First-principles data

compound  space group  case  functional  remark  result
Ti2N  P42/mnm  Li migration by the interstitial mechanism  optB86b-vdW on r2SCAN geometries  not checked against measurements  transition-state solution energy of Li, highest saddle, vs. elemental bulk Li 3.40 eV
Ta (tantalum)  No. 229  cobalt hopping between interstitial positions  PBEsol on r2SCAN geometries  not checked against measurements  transition-state solution energy of Co, highest saddle, vs. elemental bulk Co 2.65 eV
Hf  P63/mmc  Cu migration by the interstitial mechanism  RPBE on r2SCAN geometries  not checked against measurements; a lower path may be missing  transition-state solution energy of Cu, highest saddle, vs. elemental bulk Cu 2.62 eV
TiB2 (titanium diboride)  No. 191  silicon hopping between interstitial positions  r2SCAN  not checked against measurements; may not be converged with the cell's size  transition-state solution energy of Si, highest saddle, vs. elemental bulk Si 11.71 eV
Zr (zirconium)  No. 194  silicon hopping between interstitial positions  PBEsol on r2SCAN geometries  not checked against measurements  transition-state solution energy of Si, highest saddle, vs. elemental bulk Si 0.63 eV
MoSi2 (molybdenum disilicide)  No. 139  copper hopping between interstitial positions  RPBE on r2SCAN geometries  not checked against measurements; may not be converged with the cell's size  transition-state solution energy of Cu, highest saddle, vs. elemental bulk Cu 6.21 eV